Computed values

rVV10 run on NbSn2S6 (P-31m, no. 162), 2D form, 3-layer-thick film (remark: doubtful: the cells may differ in a second way, such as a distortion that only some of them made, so their differences needn't come from the stated change) finished: WF = 6.2 eV
PBEsol run on Sr2Rh3Sb4 (Fmmm, no. 69), (001) surface plane, 19.9 Å thick film finished: WF = 3.6 eV